Q: What does r2SCAN meta-GGA give for Sr₃CaMg₄ in P4/mmm, No. 123?
A: The position of the reflectivity dip is 680 nm and the reflectance R(λ_dip) is 53 %.